* hydroxylated α-Al2O3(0001), with 15.3 bridging OH per nm², band of the bend of CH bonded to two C and Ru (mixed with the bend of OH bonded to two Al; the 5th highest in wavenumber of 5 such; 5 modes per cell) at the reacting site after the step O-H* + Ru(EtCp)2 → O-Ru(EtCp)* + EtCpH, 1.4 nm² cell: PBEsol (remark: not checked against measurements; the product may have lower forms; rough, from few k-points) IR intensity per cell summed over both in-plane directions 320 km/mol